{"compound": "PtNiGe2", "space_group": "Pmn21", "method": "PBE", "lattice constant a [Å]": 3.650, "lattice constant b [Å]": 5.578, "lattice constant c [Å]": 6.063, "density [g/cm³]": 10.74, "mean distance to the nearest neighbour [Å]": 2.449, "shortest distance between two atoms [Å]": 2.437}
{"compound": "MoW3Te8", "space_group": "Pm", "system": "neutral Te vacancy (site 3 of 8), 24-atom cell, from the pure elements", "method": "PET-MAD-S 1.6 (machine-learned potential)", "remark": "doubtful: it includes the strain energy of another functional's geometry", "formation energy [eV]": 2.4}
{"compound": "TiTa", "space_group": "Cmmm", "method": "RPBE", "density of states within about 0.2 eV of the Fermi level [states/eV per atom]": 1.701, "mean Fermi velocity [10⁵ m/s]": 3.657}
{"compound": "w-BN", "space_group": "P63mc", "system": "(10-10) facet, 4.4 Å film", "method": "PBE0@PBE", "ionization energy [eV]": 6.9}